DFT results

| compound | symmetry | case | theory | result |
|---|---|---|---|---|
| monoclinic Sc3Pd2Ge4 | C2/m, #12 | As on the Ge site (9-fold site), substituted fraction x = 1/12 | DFT (r2SCAN) | substitution energy -0.40 eV |
| Nb2AlC MAX phase | P63/mmc | - | DFT (PBEsol) | density of states within about 0.4 eV of the Fermi level 0.355 states/eV per atom |